DFT results

- Pb₂RaBaF₈ (P4/mmm, no. 123): SCAN (remark: doubtful: it includes the strain energy of another functional's geometry) mixing enthalpy with respect to Pm-3m BaRa₃F₈ and Pm-3m BaPb₃F₈ 12.59 meV per atom